Computed values

[DFT-LDA] MoNiSi2 [P4/nmm]: atomic volume = 12.6 Å³/atom
[r2SCAN meta-GGA] TiSn2C3 [P6_3mc]: atomic volume = 15.1 Å³/atom
[HSE06 hybrid DFT] CaSrSb2As2 [Pm]: computed VBM–CBM gap = 0.00 eV
[HSE06 hybrid DFT] InAlPAs [Pmm2], uniaxial strain ε = +1.5% along [001]: distance from arsenic to the furthest atom in its first coordination sphere = 2.613 Å, ⟨ε_⊥⟩ = -0.493 %